Calculated properties

amorphous InZnO_x (In/Zn = 5/1), O atom (bonded to 1 In and 3 Zn at 2.02 to 2.10 Å), quenched, defect-free, sample ID 3; HSE06 on r2SCAN geometries (remark: such values missed their lab check; a learned potential made the glass); ¹⁷O quadrupolar coupling constant C_Q: -3.14 MHz
amorphous InGaO_x (In/Ga = 1/1), O atom (bonded to 2 In and 1 Ga at 1.81 to 2.18 Å), quenched, defect-free, sample ID 7; HSE06 on r2SCAN geometries (remark: such values missed their lab check; a learned potential made the glass); ¹⁷O quadrupolar coupling constant C_Q: 6.90 MHz
amorphous InGaO_x (In/Ga = 2/1), O atom (bonded to 4 In; 2.62 Å from the defect) at an O vacancy holding one H (charge +1; as H on metal; the missing O was bonded to 4 In; nearest metals In at 2.0 Å, In at 2.3 Å, In at 2.4 Å, In at 2.5 Å and In at 3.3 Å); HSE06 on r2SCAN geometries (remark: such values missed their lab check; a learned potential made the glass; includes a lasting rearrangement of the glass); ¹⁷O quadrupolar coupling constant C_Q: 1.96 MHz
amorphous InGaO_x (In/Ga = 3/1), O atom (bonded to 3 In; 2.49 Å from the defect) at an O vacancy holding two H (charge 0; as two H on metals; the missing O was bonded to 3 In and 1 Ga; nearest metals Ga at 2.1 Å, In at 2.2 Å, In at 2.2 Å, In at 2.3 Å and In at 3.6 Å); DFT (r2SCAN) (remark: such values missed their lab check; a learned potential made the glass); ¹⁷O quadrupolar coupling constant C_Q: 4.50 MHz; EFG tensor asymmetry: 0.81
amorphous multicomponent oxide with In, Ga and Zn cations in a mole ratio of 1:4:1, O atom (bonded to 1 In, 1 Ga and 2 Zn; to 1 In, 1 Ga and 1 Zn without the defect; 3.82 Å from the defect) at interstitial H (charge -1; as a hydroxyl; nearest metals Ga at 2.4 Å, In at 2.7 Å, Ga at 3.0 Å, Ga at 3.3 Å and Ga at 3.4 Å); LAK on r2SCAN geometries (remark: such values missed their lab check; a learned potential made the glass; metals trap two of the electrons, and in HSE06 such forms are almost never as stable as charge +1; includes a lasting rearrangement of the glass; the sign means little, as η is near 1); ¹⁷O quadrupolar coupling constant C_Q: -1.54 MHz
amorphous InGaO_x (In/Ga = 1/2), O atom (bonded to 1 In and 2 Ga; 2.43 Å from the defect) at an O vacancy holding one H (charge +1; as H on metal; the missing O was bonded to 1 In and 3 Ga; nearest metals Ga at 1.9 Å, Ga at 1.9 Å, Ga at 2.2 Å, In at 2.3 Å and Ga at 3.4 Å); LAK on r2SCAN geometries (remark: such values missed their lab check; a learned potential made the glass); ¹⁷O quadrupolar coupling constant C_Q: 5.15 MHz
amorphous GaZnO_x (Ga/Zn = 1/2), O atom (bonded to 2 Ga and 2 Zn; 2.65 Å from the defect) at interstitial H (charge -1; as H on metal; nearest metals Zn at 1.6 Å, Zn at 1.7 Å, Zn at 2.3 Å, Zn at 2.5 Å and Ga at 2.9 Å); LAK on r2SCAN geometries (remark: such values missed their lab check; a learned potential made the glass; usually not the lowest form at this charge; the sign means little, as η is near 1); ¹⁷O quadrupolar coupling constant C_Q: 3.50 MHz
amorphous InZnO_x (In/Zn = 2/1), O atom (bonded to 3 In and 1 Zn; 3.03 Å from the defect) at interstitial H (charge -1; as a hydroxyl; nearest metals Zn at 2.1 Å, Zn at 2.4 Å, In at 2.7 Å, In at 2.8 Å and In at 2.9 Å); HSE06 on r2SCAN geometries (remark: such values missed their lab check; a learned potential made the glass; it may ionize in a larger cell; metals trap two of the electrons, and in HSE06 such forms are almost never as stable as charge +1); ¹⁷O quadrupolar coupling constant C_Q: 1.97 MHz
amorphous InGaO_x (In/Ga = 1/5), O atom (bonded to 3 Ga at 1.81 to 1.90 Å), quenched, defect-free, sample ID 5; DFT (r2SCAN) (remark: such values missed their lab check; a learned potential made the glass); ¹⁷O quadrupolar coupling constant C_Q: 5.84 MHz; EFG tensor asymmetry: 0.08
amorphous multicomponent oxide with In, Ga and Zn cations in a mole ratio of 1:2:1, O atom (bonded to 1 In and 2 Ga; 3.30 Å from the defect) at an O vacancy holding one H (charge -1; as H on metal; the missing O was bonded to 1 In, 1 Ga and 1 Zn; nearest metals Ga at 1.8 Å, Zn at 2.1 Å, In at 2.6 Å, Zn at 3.0 Å and Ga at 3.2 Å); DFT (r2SCAN) (remark: such values missed their lab check; a learned potential made the glass; it may ionize in a larger cell; metals trap two of the electrons, and in HSE06 such forms are almost never as stable as charge +1); ¹⁷O quadrupolar coupling constant C_Q: 5.61 MHz; EFG tensor asymmetry: 0.85
amorphous Ga-Zn oxide (Ga:Zn = 1:5), O atom (bonded to 4 Zn; 3.98 Å from the defect) at an O vacancy holding two H (charge +2; as one H on metal and a hydroxyl; the missing O was bonded to 1 Ga and 3 Zn; nearest metals Ga at 1.8 Å, Zn at 1.9 Å, Zn at 2.5 Å, Ga at 3.2 Å and Zn at 3.2 Å); DFT (r2SCAN) (remark: such values missed their lab check; a learned potential made the glass; the sign means little, as η is near 1); ¹⁷O quadrupolar coupling constant C_Q: 0.63 MHz; EFG tensor asymmetry: 0.98
amorphous multicomponent oxide with In, Ga and Zn cations in a mole ratio of 2:1:3, O atom (bonded to 2 Ga and 1 Zn; 2.60 Å from the defect) at an O vacancy holding two H (charge 0; as two H on metals; the missing O was bonded to 2 In and 2 Zn; nearest metals In at 2.2 Å, In at 2.2 Å, Zn at 2.4 Å, Zn at 3.1 Å and Zn at 3.1 Å); DFT (r2SCAN) (remark: such values missed their lab check; a learned potential made the glass); ¹⁷O quadrupolar coupling constant C_Q: 6.05 MHz; EFG tensor asymmetry: 0.65
amorphous multicomponent oxide with In, Ga and Zn cations in a mole ratio of 3:2:1, O atom (bonded to 4 In at 2.06 to 2.20 Å), quenched, defect-free, sample ID 6; DFT (r2SCAN) (remark: such values missed their lab check; a learned potential made the glass); ¹⁷O quadrupolar coupling constant C_Q: -1.05 MHz; EFG tensor asymmetry: 0.14
amorphous multicomponent oxide with In, Ga and Zn cations in a mole ratio of 1:3:6, O atom (of a hydroxyl; neighbours Zn at 1.97 Å (which has 4 O), Zn at 2.07 Å (4 O), In at 2.34 Å (6 O); H at 0.993 Å; 0.99 Å from the defect) at interstitial H (charge +1; as a hydroxyl; nearest metals Zn at 2.3 Å, Zn at 2.4 Å, Zn at 2.5 Å, Zn at 2.6 Å and In at 2.8 Å); HSE06 on r2SCAN geometries (remark: such values missed their lab check; a learned potential made the glass; includes a lasting rearrangement of the glass); ¹⁷O quadrupolar coupling constant C_Q: -4.16 MHz; EFG tensor asymmetry: 0.35
amorphous Ga-Zn oxide (Ga:Zn = 5:1), O atom (bonded to 3 Ga; 3.11 Å from the defect) at an O vacancy holding one H (charge +1; as H on metal; the missing O was bonded to 3 Ga; nearest metals Ga at 1.8 Å, Ga at 2.1 Å, Ga at 2.9 Å, Ga at 3.1 Å and Ga at 3.7 Å); LAK on r2SCAN geometries (remark: such values missed their lab check; a learned potential made the glass; includes a lasting rearrangement of the glass); ¹⁷O quadrupolar coupling constant C_Q: 4.81 MHz
amorphous multicomponent oxide with In, Ga and Zn cations in a mole ratio of 2:3:1, O atom (bonded to 1 In and 2 Ga; to 2 In and 2 Ga without the defect; 2.35 Å from the defect) at an O vacancy (charge +2; the missing O was bonded to 1 In and 2 Ga; nearest metals In at 1.9 Å, Ga at 2.5 Å, Ga at 2.6 Å, Ga at 3.0 Å and Ga at 3.3 Å); LAK on r2SCAN geometries (remark: such values missed their lab check; a learned potential made the glass); ¹⁷O quadrupolar coupling constant C_Q: 4.78 MHz
amorphous multicomponent oxide with In, Ga and Zn cations in a mole ratio of 1:1:4, O atom (bonded to 1 In, 1 Ga and 2 Zn; 3.17 Å from the defect) at an O vacancy (charge 0; the missing O was bonded to 1 In and 3 Zn; nearest metals Zn at 1.5 Å, Zn at 1.6 Å, Zn at 1.6 Å, In at 2.4 Å and Zn at 3.6 Å); DFT (r2SCAN) (remark: such values missed their lab check; a learned potential made the glass); ¹⁷O quadrupolar coupling constant C_Q: 3.73 MHz; EFG tensor asymmetry: 0.24
amorphous Ga2O3, O atom (bonded to 3 Ga; 1.64 Å from the defect) at an O vacancy (charge +2; the missing O was bonded to 3 Ga; nearest metals Ga at 1.6 Å, Ga at 2.1 Å, Ga at 2.2 Å, Ga at 3.1 Å and Ga at 3.3 Å); DFT (r2SCAN) (remark: such values missed their lab check; a learned potential made the glass; includes a lasting rearrangement of the glass); ¹⁷O quadrupolar coupling constant C_Q: 4.26 MHz; EFG tensor asymmetry: 0.26
amorphous GaZnO_x (Ga/Zn = 2/1), O atom (bonded to 2 Ga and 1 Zn; 3.89 Å from the defect) at an O vacancy (charge +2; the missing O was bonded to 2 Ga and 1 Zn; nearest metals Zn at 2.6 Å, Zn at 3.0 Å, Ga at 3.1 Å, Ga at 3.2 Å and Ga at 3.6 Å); LAK on r2SCAN geometries (remark: such values missed their lab check; a learned potential made the glass); ¹⁷O quadrupolar coupling constant C_Q: 5.40 MHz
amorphous multicomponent oxide with In, Ga and Zn cations in a mole ratio of 2:1:2, O atom (bonded to 2 In, 1 Ga and 1 Zn; 3.11 Å from the defect) at an O vacancy holding one H (charge +1; as H on metal; the missing O was bonded to 2 In and 1 Zn; nearest metals In at 2.0 Å, Zn at 2.1 Å, In at 2.1 Å, Zn at 2.9 Å and Ga at 3.6 Å); LAK on r2SCAN geometries (remark: such values missed their lab check; a learned potential made the glass); ¹⁷O quadrupolar coupling constant C_Q: 3.65 MHz
InGaZnO4 (amorphous, quench rate = 3 K/ps), O atom (bonded to 1 In, 1 Ga and 2 Zn; 3.35 Å from the defect) at an O vacancy (charge 0; the missing O was bonded to 1 In, 1 Ga and 1 Zn; nearest metals Ga at 1.6 Å, Zn at 1.6 Å, In at 1.9 Å, Ga at 3.5 Å and Ga at 3.6 Å); HSE06 on r2SCAN geometries (remark: such values missed their lab check; a learned potential made the glass); ¹⁷O quadrupolar coupling constant C_Q: 2.67 MHz
amorphous In-Ga-Zn oxide (In:Ga:Zn = 3:1:2), O atom (bonded to 2 In and 2 Zn; 3.19 Å from the defect) at an O vacancy with one H 3.3 Å away (charge -1; as H on metal; the missing O was bonded to 3 In and 1 Zn; the metals nearest to the vacant site are In at 1.7 Å, In at 2.1 Å, In at 2.5 Å, In at 2.7 Å and Zn at 3.7 Å); HSE06 on r2SCAN geometries (remark: such values missed their lab check; a learned potential made the glass; it may ionize in a larger cell; metals trap two of the electrons, and in HSE06 such forms are almost never as stable as charge +1); ¹⁷O quadrupolar coupling constant C_Q: -1.61 MHz
amorphous InZnO_x (In/Zn = 1/1), O atom (bonded to 4 In; 3.75 Å from the defect) at interstitial H (charge +1; as a hydroxyl; nearest metals In at 2.6 Å, Zn at 2.6 Å, In at 2.6 Å, In at 2.7 Å and In at 3.2 Å); HSE06 on r2SCAN geometries (remark: such values missed their lab check; a learned potential made the glass); ¹⁷O quadrupolar coupling constant C_Q: 2.72 MHz
amorphous multicomponent oxide with In, Ga and Zn cations in a mole ratio of 4:1:1, O atom (bonded to 3 In at 2.06 to 2.11 Å), quenched, defect-free, sample ID 5; HSE06 on r2SCAN geometries (remark: such values missed their lab check; a learned potential made the glass); ¹⁷O quadrupolar coupling constant C_Q: 5.71 MHz